1. CH₂NH₂ on Ru(0001): rev-vdW-DF2 sum of net atomic Bader charges over the adsorbate -0.15 e, adsorption-induced work function change at a coverage of one adsorbate per 1.02 nm² -0.91 eV, ω_max of the adsorbate (harmonic) 3408 1/cm
2. SiCl₃CH₃ on Cu(111): detailed balance with unit sticking on optB88-vdW//rev-vdW-DF2 (remark: the same calculation in rev-vdW-DF2 missed its lab check on binding energies) log10 of the thermal desorption rate constant k_des in s⁻¹ at 200 °C 10.9, log10 of the thermal desorption rate constant k_des in s⁻¹ at 300 °C 11.7, log10 of the thermal desorption rate constant k_des in s⁻¹ at 400 °C 12.3
3. amorphous SiO₂ surface with OH at an areal density of 4.1 nm⁻², C atom (in a molecule with no bond to the surface; bonded to 3 H and Si; one of 6 alike) of intact adsorbed SiMe3(NHSiMe3), adsorbate coverage of 0.69 per nm²: PBEsol ΔSCF on r²SCAN+rVV10 geometries (remark: its lab check passed, but had no case like this; one small patch, and a learned potential made the glass; the surface is metastable, as it has a lower form) C 1s core ionization energy (relative to the vacuum level of the surface with no adsorbate, calibrated using one experimental peak) 289.38 eV
4. gas-phase reaction HfCl3(O2CH) → HfHCl3 + CO2: transition-state theory on ωB97M-V//PBE0-D3(BJ) (remark: not checked against measurements) log10 of the HPL rate constant k∞ in s⁻¹ at 200 °C -6.7, log10 of the HPL rate constant k∞ in s⁻¹ at 300 °C -3.2, log10 of the HPL rate constant k∞ in s⁻¹ at 400 °C -0.7
5. non-crystalline In–Ga–Zn oxide with [In]:[Ga]:[Zn] = 4:2:3, O atom (bonded to 3 In at 2.03 to 2.18 Å), quenched, defect-free, sample ID 6: r²SCAN with semicore states (remark: such values missed their lab check; a learned potential made the glass) ¹⁷O quadrupolar coupling constant C_Q 5.12 MHz
6. diamond cubic elemental silicon, interstitial phosphorus (Pᵢ): r2SCAN meta-GGA d_min(P–Si), q = 0 2.16 angstrom, d_min(P–Si), q = -1 2.12 angstrom
7. low-density amorphous InGaZnO₄ (5.24 g/cm³), Ga atom (bonded to 4 O at 1.81 to 1.89 Å), quenched, defect-free, sample ID 5: HSE06 on r²SCAN geometries (remark: such values missed their lab check; a learned potential made the glass) ⁷¹Ga QCC (C_Q) 12.3 MHz
8. the reaction MoO(NH2)Cl3* → MoO(NH2)Cl2* + Cl* on Mo/N-terminated β-Mo2N(001): RPBE//rev-vdW-DF2 (remark: this method puts whole depositions too far uphill) surface reaction energy ΔE, each adsorbate in its own cell -0.62 eV
9. magnesium monoxide (Fm3̄m), hydrogen-hydrogen pair (Hᵢ–Hᵢ), charge -1, spin 1/2, about D2h symmetry, nucleus: Mg with 6 O at 2.05 to 2.12 Å, 3.88 Å from the atom with the most spin, mean of 4 alike: HSE06 hybrid DFT (remark: this charge is never the stable one) magnesium-25 quadrupole coupling constant eQV_zz/h -1.88 MHz, asymmetry of the EFG tensor 0.00, Voronoi spin population of the atom 0.001 electrons
10. an isolated pair of neutral Ca and Kr atoms, lowest electronic state found, classical scattering by the repulsive part of the potential, Kr striking Ca at rest, by laboratory energy: scalar-relativistic r²SCAN (remark: not checked against measurements) nuclear stopping power per unit atomic number density at 309 eV 605 eV Å², nuclear stopping power per unit atomic number density at 927 eV 1030 eV Å², nuclear stopping power per unit atomic number density at 3091 eV 1640 eV Å², nuclear stopping power per unit atomic number density at 9273 eV 2380 eV Å²
11. vacuum-separated Hf₀.₅Zr₀.₅O₂ (100) slab containing 6 cation planes and constructed from the non-centrosymmetric orthorhombic structure (space group Pca2_1), polar axis along c, alternating Hf and Zr planes, 4 H₂O adsorbed per 26 Å² surface cell on each side: r²SCAN+rVV10 (remark: this method missed its lab check) surface energy σ (mean of both faces, relative to the crystal and free H2O at 0 K) -1.08 J/m^2, reaction energy per H₂O taken up by the bare film (negative if exothermic) -1.176 eV
12. amorphous indium gallium oxide with an atomic In:Ga ratio of 1:5, Ga atom (bonded to 4 O; 3.58 Å from the defect) at an O vacancy holding one H (charge -1; as H on metal; the missing O was bonded to 3 Ga; nearest metals Ga at 2.1 Å, Ga at 2.2 Å, Ga at 2.3 Å, Ga at 3.1 Å and Ga at 3.7 Å): HSE06 on r²SCAN geometries (remark: such values missed their lab check; a learned potential made the glass; metals trap two of the electrons, and in HSE06 such forms are almost never as stable as charge +1; includes a lasting rearrangement of the glass) ⁷¹Ga QCC (C_Q) -22.9 MHz
13. gallium monophosphide (F4̄3m), cleavage fracture on (110) planes, cleavage across an interplanar gap of 1.93 Å, exposing Ga and P atoms on each side: r2SCAN meta-GGA unrelaxed separation energy at an opening displacement of 1.4 Å 2.163 J/m^2, unrelaxed separation energy at an opening displacement of 1.9 Å 2.573 J/m^2, unrelaxed separation energy at an opening displacement of 2.6 Å 2.831 J/m^2, unrelaxed separation energy at an opening displacement of 3.6 Å 2.926 J/m^2, rigid separation energy in the large-separation limit 2.952 J/m^2
14. gaseous V(NH2)3, name: triamidovanadium: ωB97X-D3(BJ) net Hirshfeld charge on the V atom 0.47 e, lowest Hirshfeld group charge among the amido ligands -0.17 e, max. Hirshfeld charge per NH2 ligand -0.13 e, Hirshfeld spin population on the V atom 1.97, minimum Hirshfeld spin population on a single amido ligand -0.01, maximum Hirshfeld spin population on a single amido ligand 0.02
15. 2H-molybdenum(IV) selenide, ruthenium atom occupying a molybdenum lattice site (Ru_Mo): HSE06 hybrid DFT (remark: less sure for a partly filled d or f shell) (0/+) defect level above the top of the valence band 0.45 eV, (0/+) defect level below the bottom of the conduction band 0.96 eV, (-/0) defect level above the top of the valence band 1.16 eV, (-/0) defect level below the bottom of the conduction band 0.25 eV
16. fluorine at the coincidence-lattice interface between the (111) face of Ir and the (001) face of TiN, 1 solute per 1.02 nm², 16:11 surface unit cell match, twist angle 4.3°, TiN strain 3.6% and 0.3%: DFT (PBEsol) (remark: not checked against measurements; an idealized interface, with no sites tried inside the TiN) lowest segregation energy, referenced to a substitutional site in bulk Ir (negative values favour segregation) -2.61 eV